B3LYP-D4/C-PCM run on intermediate in the aqueous cleavage of the Ge-O bond of Ge(GeH3)3-OGeH3 (a cluster model of germanium's native oxide) by F⁻, 3 further explicit waters, etchant at 1 mol/L, associative path; at this point: adduct finished: Ge–O distance to the leaving group = 1.951 Å, Ge–F distance to the incoming group = 2.312 Å, angle subtended at the central atom by the added group and the leaving group = 178 deg
B3LYP-D4/C-PCM run on second intermediate in the aqueous cleavage of the Ge-O bond of Ge(OH)3-OSiH3 (a cluster model of SiGe's oxide) by HF, 4 further explicit waters, etchant at 1 mol/L, associative path; at this point: adduct finished: Ge–O distance to the leaving group = 2.008 Å, Ge–F distance to the incoming group = 1.838 Å, angle subtended at the central atom by the added group and the leaving group = 177 deg